Calculated properties

MACE-MPA-0 (machine-learned potential) run on Ba2MgAs2 (Cmc2_1) (remark: without LO-TO splitting) finished: highest-frequency Γ mode without LO–TO splitting = 226 cm-1
EAM (force field) run on Fe2Co3Pt5 (P4/mmm) (remark: without LO-TO splitting) finished: highest-frequency Γ mode without LO–TO splitting = 242 cm-1
PET-OMat-S (machine-learned potential) run on V4SbSe8 (F-43m) (remark: without LO-TO splitting) finished: highest-frequency Γ mode without LO–TO splitting = 316 cm-1
EAM (force field) run on Mg2CuAl (P4mm) (remark: without LO-TO splitting) finished: highest-frequency Γ mode without LO–TO splitting = 267 cm-1
DFT (PBEsol) run on Ta4CoAl (P4/mcc) (remark: without LO-TO splitting) finished: highest-frequency Γ mode without LO–TO splitting = 507 cm-1
DFT (PBEsol) run on Ti2Fe (I4/mmm) (remark: without LO-TO splitting) finished: highest-frequency Γ mode without LO–TO splitting = 344 cm-1
MACE-MPA-0 (machine-learned potential) run on TiRh5Zn2 (I4/mmm) (remark: without LO-TO splitting) finished: highest-frequency Γ mode without LO–TO splitting = 213 cm-1
DFT (PBEsol) run on Pd2Sn3 (P6_3/mmc) (remark: without LO-TO splitting) finished: highest-frequency Γ mode without LO–TO splitting = 188 cm-1
DFT (PBEsol) run on Fe4Co3 (R-3m) (remark: without LO-TO splitting) finished: highest-frequency Γ mode without LO–TO splitting = 279 cm-1
DFT (PBEsol) run on La3Pd2CuIn3 (P-62m) (remark: without LO-TO splitting) finished: highest-frequency Γ mode without LO–TO splitting = 170 cm-1
DFT (PBEsol) run on Nb2Ru (I4/mmm) (remark: without LO-TO splitting) finished: highest-frequency Γ mode without LO–TO splitting = 247 cm-1
DFT (PBEsol) run on ZrPtSi2 (Cmcm) (remark: without LO-TO splitting) finished: highest-frequency Γ mode without LO–TO splitting = 475 cm-1